Simulation summary

rhombohedral RbAmO2F2 [R-3m, no. 166], +2.25% (11-20) biaxial strain, out-of-plane dimension fixed | PBEsol | maximum atom-resolved spin moment: 3.407 μB | ΔE vs. the undeformed cell: 5.477 meV atom⁻¹ | average in-plane stress (tensile positive): 2.154 GPa
hexagonal Hf4C2TeSe [P-6m2, no. 187] | r2SCAN | V/N: 17 A^3/atom
tetragonal Sr2ScTaO6 (strontium scandium tantalum oxide) [P4/mmm, no. 123], +1% uniaxial deformation along [001] | PET-MAD-S 1.6 (machine-learned potential) | V/N: 13 A^3/atom
tetragonal Pd12AuSn3 intermetallic [P4/mmm, no. 123], +2% uniaxial deformation along [001] | SOGGA | mean density of states in a window of roughly ±0.4 eV centred on EF: 0.736 states/eV per atom | ΔE vs. the undeformed cell: 1.847 meV atom⁻¹ | uniaxial stress (+ tensile, − compressive): 2.131 GPa
orthorhombic CuAg5 intermetallic [Cmmm, no. 65] | r2SCAN | computed energy gap: 0.0 eV
Mo4AlGeC2 [P-6m2] | LDA (remark: doubtful: it includes the strain energy of another functional's geometry) | ΔHf: -0.2 eV/atom
Rb2SrCdSb2 [P-4m2] | HSE06 | computed direct band gap: 1.149 eV | hole eff. mass (directional harmonic avg.): 0.681 m_e
rhombohedral CsCoS2 (cesium cobalt sulfide) [R3m, no. 160] | rVV10 | conduction-band effective mass: 0.59 m_e
Fe5Co3B8 [Cm] | OFR2 | electron spin polarization in an energy window around EF: -47.32 % | maximum atom-resolved spin moment: 1.570 μB
Sc2Fe2CoAl [C2/m], -2% biaxial strain in the (100) plane | PBEsol | V/N: 14 A^3/atom
orthorhombic LaPd4Ga intermetallic [Cmmm, no. 65] | PBEsol | V/N: 18 A^3/atom
monoclinic Au2GeSe3 [Cc, no. 9] | sX-LDA | computed energy gap: 1.4 eV